{"formula": "rhombohedral Ba₂BrSb", "sg": "#166", "xc": "GLLB-SC", "calculated electronic band gap [eV]": 2.39}